We ran r2SCAN+rVV10 on the reaction Cl* + Hf(NMe2)4 → NMe2* + HfCl(NMe2)3 (Hf(NMe2)4 = tetrakis(dimethylamido)hafnium) on chlorinated (-111) face of monoclinic-phase HfO2 with 2.3 singly coordinated and 6.9 bridging Cl ligands per nm² (lateral cell area: 1.31 nm²) (remark: includes the strain of a crowded layer) and found that its newly formed N-Hf bond length in the product is 2.03 Å.